Simulation summary

hydroxyl-covered anatase TiO2(001) with a terminal OH density of 4.7 × 10¹⁴ cm⁻², C atom (bonded to 2 H and 2 C; one of 4 alike) of intact adsorbed HexSH, coverage 0.78 per nm²; PBEsol ΔSCF on r2SCAN+rVV10 geometries (remark: its lab check passed, but had no case like this; the real surface's full reconstruction is left out); EB(C 1s) (adsorbate-free surface E_vac = 0, calibrated to one experimental line) 289.82 eV
clean Cu(111), C atom (bonded to 3 H and Al) of intact adsorbed AlMeCl2, coverage 1.14 per nm²; r2SCAN ΔSCF on r2SCAN+rVV10 geometries (remark: its lab check passed, but had no case like this); C 1s core-level binding energy relative to EF (calibrated against one experimental peak) 283.01 eV
clean β-Si3N4(10-10) surface, C atom (in a molecule with no bond to the surface; bonded to 3 H and Ga; C-Ga 1.88 Å) of intact adsorbed GaMe3, coverage 0.76 per nm²; HSE06 ΔSCF on r2SCAN+rVV10 geometries (remark: its lab check passed, but had no case like this; partly dissociated, with a bond stretched by over 18%; at best metastable, as a reacted form is lower; less sure, as electrons probably drifted into a level that the hole pulls down); EB(C 1s) (adsorbate-free surface E_vac = 0, calibrated to one experimental line) 290.57 eV
Si0.5Ge0.5(100) surface with OH bound to the Si atom and H to the Ge atom of each dimer, on alternating sides of the row, C atom (in C4F6; bonded to 2 F and C) of reacted hexafluorobutadiene (inserted into a surface Ge-Si bond), coverage 0.82 per nm²; r2SCAN ΔSCF on r2SCAN+rVV10 geometries (remark: its lab check passed, but had no case like this; one random arrangement of the alloy; other products may be lower; less sure, as electrons probably drifted into a level that the hole pulls down); EB(C 1s) (adsorbate-free surface E_vac = 0, calibrated to one experimental line) 293.91 eV
(OH + H)/Ge(100)-(2×1) (one pair per dimer, all OH on one side of the row), C atom (in C2H4; bonded to 2 H and C, and to Ge of the surface; one of 2 alike) of reacted C2H4 (inserted into a surface Ge-Ge bond), coverage 0.78 per nm²; PBEsol ΔSCF on r2SCAN+rVV10 geometries (remark: other products may be lower); EB(C 1s) (adsorbate-free surface E_vac = 0, calibrated to one experimental line) 288.91 eV
clean AlN(10-10), C atom (in C4H10Al; bonded to 2 H, C and Al, and to Al of the surface) of reacted AlEt3 (split into C4H10Al (on Al and N) and C2H5 (on Al)), coverage 1.08 per nm²; PBEsol ΔSCF on r2SCAN+rVV10 geometries (remark: its lab check passed, but had no case like this; other products may be lower); EB(C 1s) (adsorbate-free surface E_vac = 0, calibrated to one experimental line) 289.29 eV
GaN(0001) with OH (θ = 3/4) and H2O (θ = 1/4) coadsorbed on separate top-layer Ga atoms, C atom (in C5HF6O2, which has no bond to the surface; bonded to 3 F and C; one of 2 alike) of reacted hexafluoroacetylacetone (enol) (split into C5HF6O2 (with no bond to the surface) and H (on O)), coverage 0.95 per nm²; PBEsol ΔSCF on r2SCAN+rVV10 geometries (remark: its lab check passed, but had no case like this; the slab has an unscreened polarization field; the surface is metastable, as it has a lower form; the slab's own field lowers the top's lines by roughly 0.2 eV against the substrate's; other products may be lower); EB(C 1s) (adsorbate-free surface E_vac = 0, calibrated to one experimental line) 296.80 eV
α-cristobalite SiO2(101) with 2.4 OSiMe3 and 2.4 OH per nm², C atom (in a molecule with no bond to the surface; bonded to 4 C) of intact adsorbed tBuCOOH, coverage 0.61 per nm²; r2SCAN ΔSCF on r2SCAN+rVV10 geometries (remark: its lab check passed, but had no case like this; one of several forms of this termination; at best metastable, as a reacted form is lower); EB(C 1s) (adsorbate-free surface E_vac = 0, calibrated to one experimental line) 290.54 eV
hydroxylated hexagonal La2O3(0001), with 10.0 OH per nm², C atom (in C12H29N3Ta; bonded to 2 H, N and C; 4.0 Å above the adsorbate-free surface's top heavy atom) of the adsorbed product of the step O-H* + Ta(NtBu)(NEt2)3 → O-Ta(NtBu)(NEt2)2* + HNEt2, coverage 0.83 per nm²; r2SCAN ΔSCF on r2SCAN+rVV10 geometries (remark: its lab check passed, but had no case like this; one of several forms of this termination; the surface is metastable, as it has a lower form; the product may have lower forms; a little less sure, as it converged slowly); EB(C 1s) (adsorbate-free surface E_vac = 0, calibrated to one experimental line) 289.10 eV
clean TiN(100), C atom (in C3H8N; bonded to 2 H, N and C) of the adsorbed product of the step Zr(NEtMe)4 → Zr(NEtMe)3* + NEtMe*, coverage 0.86 per nm²; r2SCAN ΔSCF on r2SCAN+rVV10 geometries (remark: its lab check passed, but had no case like this; the product may have lower forms; the hole is probably overscreened in this small cell); C 1s core-level binding energy relative to EF (calibrated against one experimental peak) 286.42 eV
hydroxylated α-Al2O3(0001) surface with 15.3 bridging OH groups per nm², C atom (in C4H10AlO4; bonded to H, O and 2 C) of the adsorbed product of the step O-AlMe(OiPr)* + O3 → O-Al(OiPr)(OOOMe)* (earlier: AlMe2(OiPr) monomer binds at O-H and loses Me as CH4), coverage 0.73 per nm²; HSE06 ΔSCF on r2SCAN+rVV10 geometries (remark: its lab check passed, but had no case like this; the product may have lower forms); EB(C 1s) (adsorbate-free surface E_vac = 0, calibrated to one experimental line) 290.20 eV
amorphous InGaZnO4 surface at a coverage of 6.9 OH per nm², C atom (bonded to H and 2 C, and to Zn of the surface) of intact adsorbed Pt(MeCp)Me3, coverage 0.86 per nm²; r2SCAN ΔSCF on r2SCAN+rVV10 geometries (remark: its lab check passed, but had no case like this; one small patch, and a learned potential made the glass; the surface is metastable, as it has a lower form; partly dissociated, with a bond stretched by over 18%; a bond of the surface opens); EB(C 1s) (adsorbate-free surface E_vac = 0, calibrated to one experimental line) 288.84 eV
clean m-HfO2(001), C atom (bonded to O and Co, and to O of the surface; one of 2 alike) of intact adsorbed CoCp(CO)2, coverage 0.95 per nm²; PBEsol ΔSCF on r2SCAN+rVV10 geometries (remark: its lab check passed, but had no case like this; the surface is metastable, as it has a lower form; a bond of the surface opens; less sure, as electrons probably drifted into a level that the hole pulls down); EB(C 1s) (adsorbate-free surface E_vac = 0, calibrated to one experimental line) 292.75 eV
clean m-ZrO2(001), C atom (in C2H5O; bonded to 3 H and C) of reacted EtOH (split into C2H5O (on Zr) and H (on O)), coverage 0.93 per nm²; HSE06 ΔSCF on r2SCAN+rVV10 geometries (remark: its lab check passed, but had no case like this; the surface is metastable, as it has a lower form; other products may be lower); EB(C 1s) (adsorbate-free surface E_vac = 0, calibrated to one experimental line) 290.06 eV
clean Co(0001), C atom (in CH3; bonded to 3 H, and to 3 Co of the surface) of reacted AlHMe2 (split into CH3Al (on Co), H (on Co) and CH3 (on Co)), coverage 1.19 per nm²; PBEsol ΔSCF on r2SCAN+rVV10 geometries (remark: its lab check passed, but had no case like this; other products may be lower); C 1s core-level binding energy relative to EF (calibrated against one experimental peak) 283.94 eV
hydroxylated wurtzite ZnO(0001) (5.6 bridging OH/nm²), C atom (in C2H5O; bonded to 3 H and C) of the adsorbed product of the step OH* + EtOH → OEt* + H2O, coverage 0.92 per nm²; r2SCAN ΔSCF on r2SCAN+rVV10 geometries (remark: the slab has an unscreened polarization field; the slab's own field lowers the top's lines by roughly 0.2 eV against the substrate's; the product may have lower forms); EB(C 1s) (adsorbate-free surface E_vac = 0, calibrated to one experimental line) 288.84 eV